Simulation summary

Task: estimate the r²SCAN ΔSCF on r²SCAN+rVV10 geometries result for a surface Co atom (bonded to H and 9 Co; level with the adsorbate-free surface's top heavy atom; one of 6 alike) beside reacted AsH3 (split into As (on Co) and 3 × H (on Co)) on bare Co(0001) (coverage 1.19 per nm²) (remark: its lab check passed, but had no case like this; other products may be lower; about the mean of a spin-split line).
Answer: Co 2p3/2 core-level shift with respect to the substrate line -0.03 eV, ΔBE_initial(Co 2p3/2) vs. substrate peak -0.04 eV and final-state term of ΔE_B(Co 2p3/2) relative to the substrate peak 0.01 eV

Task: estimate the r²SCAN ΔSCF on r²SCAN+rVV10 geometries result for a surface Co atom (bonded to 7 Si, and to Zn of the adsorbate; 0.6 Å below the adsorbate-free surface's top heavy atom; one of 2 alike) beside reacted ZnEt2 (split into C2H5Zn (on Co and Si) and C2H5 (on Si)) on bare CoSi2(111), ending in a Si-Co-Si trilayer (coverage 0.91 per nm²) (remark: its lab check passed, but had no case like this; other products may be lower).
Answer: Co 2p3/2 core-level shift with respect to the substrate line -0.28 eV, ΔBE_initial(Co 2p3/2) vs. substrate peak -0.13 eV and final-state term of ΔE_B(Co 2p3/2) relative to the substrate peak -0.15 eV